DFT results

compound	symmetry	system	measured	theory	remark	result
OsGe	P213	+1.6% biaxial strain in the (111) plane	-	PBEsol	-	frequency of the lowest Γ-point optical mode (negative values denote imaginary frequencies) 93.32 cm⁻¹
GaAl4As5	R3m	same cell size and shape as GaAl4P5	-	PBEsol	-	frequency of the lowest Γ-point optical mode (negative values denote imaginary frequencies) 41.46 cm⁻¹; average high-frequency dielectric constant 9.570; isotropically averaged refractive index n(λ → ∞) 3.094
CdZn2O3	P63mc	under uniaxial strain of +2.4% in the [0001] direction, other dimensions fixed	-	r2SCAN	-	frequency of the lowest Γ-point optical mode (negative values denote imaginary frequencies) 31.92 cm⁻¹
tetragonal SnP	-	-3% (001) biaxial strain, out-of-plane dimension fixed	-	PET-MAD-S 1.6 (machine-learned potential)	-	frequency of the lowest Γ-point optical mode (negative values denote imaginary frequencies) 248.0 cm⁻¹
wurtzite BN	-	(0001) biaxial strain, ε = -2.4%	-	revPBE+D3	-	frequency of the lowest Γ-point optical mode (negative values denote imaginary frequencies) 486.3 cm⁻¹
Ge3Si	P3m1	-	-	PBEsol	-	frequency of the lowest Γ-point optical mode (negative values denote imaginary frequencies) 42.10 cm⁻¹
Cd6S3SeTe2	Pmm2	-	-	MACE-MPA-0 (machine-learned potential)	-	frequency of the lowest Γ-point optical mode (negative values denote imaginary frequencies) 26.72 cm⁻¹
rock salt LaSb	Fm-3m	(001) biaxial strain, ε = +1%	-	vdW-DF2	-	frequency of the lowest Γ-point optical mode (negative values denote imaginary frequencies) 84.53 cm⁻¹
TiSi	Cmmm	under an applied pressure of 7.5 GPa	-	PBEsol	-	frequency of the lowest Γ-point optical mode (negative values denote imaginary frequencies) 182.2 cm⁻¹
TaSi3C4	P3m1	-	-	PET-MAD-S 1.6 (machine-learned potential)	-	frequency of the lowest Γ-point optical mode (negative values denote imaginary frequencies) 107.2 cm⁻¹
Cs3NbO8	I-42m	-	-	r2SCAN	-	frequency of the lowest Γ-point optical mode (negative values denote imaginary frequencies) 41.10 cm⁻¹; average high-frequency dielectric constant 2.811; isotropically averaged refractive index n(λ → ∞) 1.677; birefringence (ne − no) 0.002
Hf3Ru3As2P	P-6	-	-	PET-MAD-S 1.6 (machine-learned potential)	-	frequency of the lowest Γ-point optical mode (negative values denote imaginary frequencies) 54.99 cm⁻¹
LaYO3	P-3m1	(10-10) biaxial strain, ε = +0.5%	-	PBEsol	-	frequency of the lowest Γ-point optical mode (negative values denote imaginary frequencies) 70.17 cm⁻¹
rock salt TiN	Fm-3m	(001) biaxial strain, ε = -1.5%	-	GFN1-xTB (tight binding)	-	frequency of the lowest Γ-point optical mode (negative values denote imaginary frequencies) 250.3 cm⁻¹
In3Na5O4	Cm	-	-	MACE-MPA-0 (machine-learned potential)	-	frequency of the lowest Γ-point optical mode (negative values denote imaginary frequencies) -59.67 cm⁻¹
Sr2ZrPbO6	P4/mmm	-	-	PBE	-	frequency of the lowest Γ-point optical mode (negative values denote imaginary frequencies) -89.87 cm⁻¹
NaBiSe2	P4/mmm	-	-	PET-OMat-S (machine-learned potential)	-	frequency of the lowest Γ-point optical mode (negative values denote imaginary frequencies) -141.8 cm⁻¹
SnGeSi6	R3m	under an applied pressure of 2 GPa	-	PET-MAD-S 1.6 (machine-learned potential)	-	frequency of the lowest Γ-point optical mode (negative values denote imaginary frequencies) 97.11 cm⁻¹
WMoS2Se2	P-6m2	+3.6% (0001) biaxial strain, out-of-plane dimension fixed	-	GFN1-xTB (tight binding)	doubtful: it relaxed to a cell whose proportions differ from the given one's by over 8%	frequency of the lowest Γ-point optical mode (negative values denote imaginary frequencies) 19.09 cm⁻¹
α-NaAlH4	-	(001) biaxial strain, ε = -1.5%	-	PBE	-	frequency of the lowest Γ-point optical mode (negative values denote imaginary frequencies) 116.9 cm⁻¹; average high-frequency dielectric constant 3.255; isotropically averaged refractive index n(λ → ∞) 1.804; birefringence (ne − no) 0.048
hexagonal-diamond Ge	P63/mmc	-0.75% uniaxial strain along [11-20]	-	GFN1-xTB (tight binding)	-	frequency of the lowest Γ-point optical mode (negative values denote imaginary frequencies) 48.76 cm⁻¹
Na4SSe	P4/mmm	+2% (001) biaxial strain, out-of-plane dimension fixed	-	PBEsol	doubtful	frequency of the lowest Γ-point optical mode (negative values denote imaginary frequencies) 115.5 cm⁻¹
Pb3Si	P3m1	-	-	PET-OMat-S (machine-learned potential)	doubtful: it relaxed to a cell whose proportions differ from the given one's by over 8%	frequency of the lowest Γ-point optical mode (negative values denote imaginary frequencies) 13.77 cm⁻¹
luzonite-type InGa3As4	-	-	-	r2SCAN	-	frequency of the lowest Γ-point optical mode (negative values denote imaginary frequencies) 66.57 cm⁻¹
SbAlPAs	Pmn21	-	-	PBEsol	-	frequency of the lowest Γ-point optical mode (negative values denote imaginary frequencies) 31.06 cm⁻¹
KMgSb	P4/nmm	(001) biaxial strain, ε = -2%	-	PET-OMat-S (machine-learned potential)	-	frequency of the lowest Γ-point optical mode (negative values denote imaginary frequencies) 73.69 cm⁻¹
In2PAs	C2	-	-	PET-MAD-S 1.6 (machine-learned potential)	-	frequency of the lowest Γ-point optical mode (negative values denote imaginary frequencies) 54.43 cm⁻¹
CeO2	I41/amd	-	CeO2 (Fm-3m): refractive index = 2.18 (at 550 nm); CeO2 (fluorite, Fm-3m): electronic permittivity = 5.31	PBEsol	-	frequency of the lowest Γ-point optical mode (negative values denote imaginary frequencies) 111.1 cm⁻¹; average high-frequency dielectric constant 5.730; isotropically averaged refractive index n(λ → ∞) 2.394
antifluorite Mg2Sn	Fm-3m	under an applied pressure of 2 GPa	-	LDA	-	frequency of the lowest Γ-point optical mode (negative values denote imaginary frequencies) 210.3 cm⁻¹
GeSi5	Pmma	under an applied pressure of 3 GPa	-	r2SCAN	-	frequency of the lowest Γ-point optical mode (negative values denote imaginary frequencies) 86.50 cm⁻¹
WS2	P63/mmc	+4.5% [1-100] uniaxial strain	-	PET-OMat-S+D3(BJ) (machine-learned potential)	-	frequency of the lowest Γ-point optical mode (negative values denote imaginary frequencies) 21.10 cm⁻¹
Mn2Ni4CdGa	R-3m	-	-	MACE-MPA-0 (machine-learned potential)	-	frequency of the lowest Γ-point optical mode (negative values denote imaginary frequencies) 86.88 cm⁻¹